{"formula": "Ge dangling bond (Ge_3≡Ge•) with added H near the Al₂O₃/Ge(001) interface", "case": "0.5 Å into the germanium from its lower (001) interface with Al₂O₃ (interface 2)", "xc": "HISS", "remark": "one site in one model; a lower structure may be missing; not checked against measurements", "binding energy of H relative to a free H atom (positive if bound), charge state 0 before and after binding [eV]": 3.10, "Eb vs. free H atom (EF = EV of Ge, positive if bound) [eV]": 3.10, "binding energy Eb with respect to a free H atom (EF at Ge mid-gap, Eb > 0 if bound) [eV]": 3.00, "binding energy relative to an isolated H atom with the Fermi level at the Ge conduction band minimum (positive = bound) [eV]": 2.53}
{"formula": "W on Ga's site with added H near the interface of amorphous SiO₂ on amorphous InGaZnO₄ (model 2)", "case": "4.0 angstroms inside the InGaZnO₄ (amorphous) from interface 1", "xc": "HISS", "remark": "one site in one model; includes a wider rearrangement of the stack; an unsure charge correction; not checked against measurements", "H binding energy with EF at the valence band edge of a-InGaZnO₄ (free-atom reference, positive = bound) [eV]": 5.24, "binding energy Eb referenced to an isolated H atom, positive for a bound state, for the Fermi level at the middle of the amorphous InGaZnO₄ band gap [eV]": 3.46, "binding energy Eb referenced to an isolated H atom, positive for a bound state, for the Fermi level at the conduction band minimum of amorphous InGaZnO₄ [eV]": 1.69}
{"formula": "an O vacancy with added H near the interface of amorphous Al2O3 on bixbyite In2O3(001)", "case": "1.2 Å into the amorphous Al2O3 from interface 1", "xc": "HSE06 hybrid DFT", "remark": "one site in one model; a lower structure may be missing; the passivant doesn't stay bonded at the defect; includes a wider rearrangement of the stack; its depth differs with its charge; not checked against measurements", "Eb(H) (isolated-atom reference, EF = EV of bixbyite In₂O₃, positive if bound) [eV]": 5.76, "E_bind(H) (isolated-atom reference, exothermic positive, EF at midgap of bixbyite In₂O₃) [eV]": 4.46, "energy gain on capture of a neutral H atom from vacuum (Fermi level at the CBM of In₂O₃ in the bixbyite structure, positive if exothermic) [eV]": 3.16}
{"formula": "N_O + H near the interface of amorphous HfO₂ on amorphous InGa₃Zn₂O₈", "case": "6.4 angstroms inside the InGa₃Zn₂O₈ (amorphous) from interface 1", "xc": "HISS", "remark": "one site in one model; the passivant doesn't stay bonded at the defect; not checked against measurements", "binding energy of H relative to a free H atom (positive if bound), charge state 0 before and after binding [eV]": 4.95, "binding energy Eb referenced to an isolated H atom, positive for a bound state, for the Fermi level at the middle of the amorphous InGa₃Zn₂O₈ band gap [eV]": 4.85, "binding energy Eb referenced to an isolated H atom, positive for a bound state, for the Fermi level at the conduction band minimum of amorphous InGa₃Zn₂O₈ [eV]": 3.46}